* m-HfO2, interstitial iridium atom (Ir_i), spin magnetic moments of 2 and 1 μB in charge states +5 and +4, respectively: HISS (remark: an unsure charge correction; such values missed their lab check) reorganization energy in charge state +5, from the optimized geometry of charge state +4 0.96 eV, mean number of phonons emitted (Huang–Rhys factor) on relaxing in charge state +5 from the charge +4 geometry 24, ħω_eff, charge state q = +5, along the +5/+4 configuration coordinate 33 meV, reorganization energy in charge state +4, from the optimized geometry of charge state +5 1.02 eV, mean number of phonons emitted (Huang–Rhys factor) on relaxing in charge state +4 from the charge +5 geometry 25, ħω_eff, charge state q = +4, along the +5/+4 configuration coordinate 33 meV
* amorphous InGaZnO4 of low density (5.53 g/cm³), Zn atom (bonded to 4 O at 1.93 to 2.00 Å), defect-free, quenched sample 1: HSE06 on r2SCAN geometries (remark: such values missed their lab check; a learned potential made the glass) C_Q (e²qQ/h) of ⁶⁷Zn -16.4 MHz
* a-SiO2 with 1.4 free OH/nm², one impact of a neutral 35 eV Ar atom, incident along the normal, aimed at a point 0.1 Å from the highest Si atom, on a line that passes 1.28 Å from O at the top and 1.96 Å from H 0.1 Å above the top, slab at 0 K, at the moment of the greatest force on the projectile: r2SCAN molecular dynamics (remark: one trajectory, not a mean; a learned potential made the glass) projectile force F_proj 49.4 eV/Å, internuclear distance between the projectile and the closest Si atom 1.50 Å, instantaneous penetration depth of the projectile from the topmost host atom (negative above it) -0.40 Å, E_kin,proj 9.16 eV
* dissociation step *Si(CH3)3 → *Si(CH3)2 + *CH3 on the (110) facet of Mo: rev-vdW-DF2 (remark: this method missed its lab check) reaction barrier measured from the adsorbed reactant 0.49 eV
* diamond cubic Si in Fd-3m, arsenic-vacancy complex (AsSi–VSi), charge 0, spin 1/2, about Cs symmetry, nucleus: Si with 3 Si at 2.36 to 2.49 Å, 3.66 Å from the atom with the most spin, mean of 2 alike: HSE (remark: the isotropic part lacks core polarization) A_iso(²⁹Si) -27.8 MHz, anisotropic ²⁹Si hyperfine constant b (A∥ = a + 2b) -1.87 MHz
* bare TiN(100), MoOCl4 adsorbed on a full inhibitor layer of acetylacetone (enol) (bound by Hacac → C5H7O2* + ½ H2; 3.4 per nm²), 1.78 nm² cell: r2SCAN+rVV10 (remark: its electronic state is in doubt; the adsorbed precursor is ionized, so this holds only at about one per cell) shortest distance from the molecule's Mo to an inhibitor's H 2.98 Å, height of the precursor Mo atom above the topmost heavy atom of the undisturbed layer 3.1 Å, adsorbate net charge from Bader analysis -0.90 e
* glassy phosphosilicate network of composition Si32P4O74 with 0.125 P atoms per Si, reaction Si-O + HCl → Si-Cl + H-O of one molecule with one Si-O bond, min. found across such bonds: rev-vdW-DF2 on r2SCAN+rVV10 geometries (remark: the same calculation in r2SCAN+rVV10 missed its lab check on reaction energies; the glass is a bond-switching model) reaction energy relative to the gas-phase molecule and the pristine glass (negative = exothermic) -0.18 eV
* the fcc Rh(111) / about 5 Å of melt-quenched TaN / fcc Rh(111) junction, mean of 3 small samples, listed from the bottom up, close-packed rows parallel, the two leads aligned: r2SCAN + Landauer transport (remark: this method missed its lab check on sharp joins of pure metals; a learned potential made the glass; it has moments that may be an artifact) specific resistance (resistance × area) 3.06 fΩ m²
* amorphous Si3N4 surface with 4.3 NH2 nm⁻² and 4.3 NH nm⁻², reaction WF6 → WF5* + F* at a full inhibitor layer of acetic acid (bound by AcOH + NH2* → C2H3O2* + NH3; 4.3 per nm²), less one molecule per cell,, surface cell area 1.16 nm²: r2SCAN+rVV10 (remark: one patch of a glass that a learned potential made; the slab has a lower form) r‡(W–N) for the reacting atoms 2.02 Å, r‡(F–Si) for the reacting atoms 1.83 Å, r‡(W–F) for the reacting atoms 2.17 Å, r‡(N–Si) for the reacting atoms 2.16 Å
* *HCOOH → *HCOO + *H over Ru(0001): rev-vdW-DF2 dTS(O-H), breaking bond 1.45 Å, TS imaginary mode frequency with a frozen slab (absolute value) 834 1/cm, Q_ads^TS (Bader, net) -0.45 e, change in forward activation energy on including zero-point energy -0.20 eV
* CuAl in C2/m, Al randomly substituted for Cu, concentration 24% on the copper sublattice, 12.0 per 100 sites overall: GGA-PBEsol typical Cu–Cu nearest-neighbor distance 2.59 Å, typical shortest Cu–Al distance for each Cu atom 2.45 Å, typical Al–Al nearest-neighbor distance 2.66 Å
* diamond (C), substitutional tin dopant (SnC), electrically neutral, 1x10^20 defects/cc: HSE06 (partly with r2SCAN force constants) + T-matrix and Boltzmann transport (remark: the same calculation in r2SCAN missed its lab check; from a small supercell, whose images affect the defect strongly) mode-averaged phonon scattering rate at 4 THz due solely to defect-induced mass disorder 5.7 ns⁻¹, mode-averaged phonon scattering rate at 6 THz due solely to defect-induced mass disorder 96 ns⁻¹, mode-averaged phonon scattering rate at 8 THz due solely to defect-induced mass disorder 950 ns⁻¹, mode-averaged phonon scattering rate at 12 THz due solely to defect-induced mass disorder 110 ns⁻¹, mode-averaged phonon scattering rate at 16 THz due solely to defect-induced mass disorder 62 ns⁻¹, mode-averaged phonon scattering rate at 24 THz due solely to defect-induced mass disorder 75 ns⁻¹
* clean W(110), tetrakis(dimethylamido)zirconium adsorbed on a full inhibitor layer of bis(dimethylamino)dimethylsilane (bound by SiMe2(NMe2)2 → SiC4H12N* + C2H6N*; 1.3 per nm²), less one molecule per cell,, 10 Pa gas pressure, 1.48 nm² cell: transition-state theory on r2SCAN+rVV10 (remark: not checked against measurements; its electronic state is in doubt; with estimated vibrations) log10 of the equilibrium fractional coverage by the intact molecule at 250 °C, ignoring reactions 0.0
* Fe + Se system (two neutral atoms in free space), zero of energy at infinitely separated atoms, lowest electronic state obtained: scalar-relativistic MP2 (remark: not checked against measurements; less sure, as one determinant describes the pair poorly) interaction energy at a separation of 1 Å 98.98 eV